DFT results

Calculations on N2TiY in R-3m with PET-MAD-S 1.6 (machine-learned potential) (remark: without LO-TO splitting) yield a highest zone-center phonon of 608 cm-1.
With Stillinger-Weber (force field), we obtain for CdTe4Zn3 in P-4m2 (-1.6% equibiaxial strain in (001)) a volume of 29.3 Å³/atom.
With r2SCAN meta-GGA, we obtain for AsGa2In2P3 in C2 a volume of 23.5 Å³/atom.
Calculations on MgPbSSe in P4/mmm with PET-MAD-S 1.6 (machine-learned potential) (remark: without LO-TO splitting) yield a highest zone-center phonon of 184 cm-1.
With HSE06 hybrid DFT, we obtain for AlAs2B3P2 in Fmm2 a volume of 14.6 Å³/atom.
With PET-OMat-S (machine-learned potential), we obtain for Co3TaTi4 in P4/mmm (remark: without LO-TO splitting) a highest zone-center phonon of 303 cm-1.
With DFT (PBEsol), we obtain for Cd3InLa6 in Pmm2 a density of 7.084 g/cm³, a mean distance to the nearest neighbour of 3.085 Å, a lattice constant a of 5.179 Å, a lattice constant b of 7.823 Å, a lattice constant c of 7.437 Å and a mean distance from the Cd site to its 9 nearest neighbours of 3.304 Å.
Calculations on CoFe3Ni2 in P4/mmm with HISS (remark: doubtful: the cell isn't fully relaxed) yield a magnetic moment of 2.25 μB/atom.